YZn2Al2 [I4/mmm] | PET-OMat-S (machine-learned potential) | softest optical mode frequency at q = 0 (negative if unstable): 100.6 cm-1